DFT results

Crystal  Space group  Method  Net moment [μB/atom]  observed
NaAuPaTe3  P21/m  r²SCAN+rVV10  0.0  -
Gd3WB7  Cmcm  r2SCAN  0.0  -
KNiInCl6  P312  r²SCAN+U+rVV10  0.2  -
K3V2Cl7  I4/mmm  r²SCAN+U+rVV10  0.0  -
Ca2PuBr6  R-3  r²SCAN+rVV10  0.7  -
dhcp Gd  -  r2SCAN  0.0  Gd (phase not stated): saturation moment per atom 7.63 μB (observed saturation moment)
Y3Co  C2/m  r2SCAN  0.1  -
Ti2Au3Zn  P-3m1  r2SCAN  0.2  -